Calculated properties

rutile germanium oxide, Ir substitutional on Ge, site fraction 1/8 by r2SCAN+D3(BJ) -> energy of substitution 3.37 eV